- CoZr2Ge (P2_1/m): r²SCAN shear modulus of elasticity 59.1 GPa, Young modulus 154 GPa, negative ratio of transverse to axial strain 0.30, crystal density 7.28 g/cm3, bulk modulus (K) 130 GPa, universal anisotropy index A^U 1.9
- Zn11Sr3 (Immm): r²SCAN width of the photon-energy range with hyperbolic dispersion 0.00 eV, mean ε2 over 800–2500 nm (interband only, no Drude term) 56
- Th3Sb4 (I-43d): r2SCAN+rVV10 zz component of the Th electric-field-gradient tensor in its principal axis system 1.94 ×10²¹ V/m², EFG asymmetry parameter η at the Th site 0.00, Th quadrupolar coupling constant CQ (absolute value) 146 MHz, highest ν_NQR(Th) 43.7 MHz, zz component of the Sb electric-field-gradient tensor in its principal axis system -3.06 ×10²¹ V/m², EFG asymmetry parameter η at the Sb site 0.00
- K2B4O5(OH)4·H2O (P-1): r²SCAN electron DOS effective mass 0.61 m_e, conduction-band effective DOS at room temperature 1.2e+19 cm^-3, ΔE to next CB 1.70 eV, effective hole mass 36 m_e, hole density-of-states effective mass 16 m_e, effective density of states at the valence band edge at room temperature 1.5e+21 cm^-3
- C20H24CoN14O4 (P-1): r2SCAN+rVV10 Co 3d orbital occupancy per atom 7.2, centroid of the occupied Co 3d PDOS (E_VBM = 0) -1.73 eV, C 2p orbital occupancy per atom 2.7, centroid of the occupied C 2p PDOS (E_VBM = 0) -5.82 eV, O 2p orbital occupancy per atom 5.0, centroid of the occupied O 2p PDOS (E_VBM = 0) -5.22 eV
- Cu2PdSr (Pmmn): r²SCAN unscreened plasma frequency 4.32 eV, Fermi-surface rms average of vF 6.43 ×10⁵ m/s, electrical resistivity times electron MFP 18.2 ×10⁻¹⁶ Ω m², smallest principal plasma frequency 2.84 eV, maximum plasma energy ħω_p 5.60 eV, best-axis ρλ 11.9 ×10⁻¹⁶ Ω m²
- VSc2ZnO6 (P1): r2SCAN+U hole eff. mass (11° from [01−1]) 9.5 m_e, hole eff. mass (16° from [111]) 12 m_e, mh* (15° from a) 45 m_e
- NiMgSi2 (P2_1/m): r²SCAN zz component of the Mg electric-field-gradient tensor in its principal axis system 1.13 ×10²¹ V/m², EFG asymmetry parameter η at the Mg site 0.07, Mg quadrupolar coupling constant CQ (absolute value) 5.42 MHz, highest ν_NQR(Mg) 1.62 MHz, zz component of the Ni electric-field-gradient tensor in its principal axis system -3.91 ×10²¹ V/m², EFG asymmetry parameter η at the Ni site 0.26